Compound	Symmetry	Case	Theory	Remark	Result
monoclinic hafnium(IV) oxide	P21/c, #14	pair made of silicon incorporated on the hafnium sublattice and niobium incorporated on the hafnium sublattice, charge 0, C1 symmetry, local vibrational mode: the highest of 2, mainly a stretch of O-Si	DFT-r2SCAN	its lab check passed, but had no case like this	isotopic shift Δν in the harmonic approximation (³⁰Si relative to ²⁸Si at the Si atom of the defect) -5.3 1/cm; ¹⁶O → ¹⁸O isotope shift of the harmonic frequency for an O atom 1.64 Å from the defect Si atom -38.7 1/cm
4H-carborundum	-	pair made of interstitial oxygen and beryllium incorporated on the silicon sublattice, 4H polytype, charge -1, Cs symmetry, local vibrational mode: the 2nd highest of 4, mostly of atoms other than the defect's O and Be	DFT-r2SCAN	-	harmonic wavenumber shift on replacing ¹²C with ¹³C at a neighboring site 1.36 Å from the defect O atom -30.8 1/cm
α-aluminum(III) oxide	-	pair made of an oxygen self-interstitial and silicon incorporated on the aluminum sublattice, charge +1, C1 symmetry, local vibrational mode: the highest of 2, an asymmetric O-O-Si stretch	DFT-r2SCAN	its lab check passed, but had no case like this	isotopic shift Δν in the harmonic approximation (³⁰Si relative to ²⁸Si at the Si atom of the defect) -2.8 1/cm; harmonic ¹⁶O → ¹⁸O isotope shift for the defect O atom -36.7 1/cm; harmonic ¹⁶O → ¹⁸O isotope shift for an O atom 1.41 Å from the defect O atom -19.9 1/cm
rock-salt magnesium monoxide	-	pair made of titanium incorporated on the magnesium sublattice and nitrogen incorporated on the oxygen sublattice, charge 0, C4v symmetry, local vibrational mode: the only one, mainly a stretch of Ti-N	DFT-r2SCAN	its lab check passed, but had no case like this	isotopic shift in harmonic frequency on replacing the defect's ¹⁴N with ¹⁵N -18.9 1/cm; isotope shift of the harmonic wavenumber for ⁴⁶Ti in place of ⁴⁸Ti at a Ti 1.89 Å from the defect's N 1.5 1/cm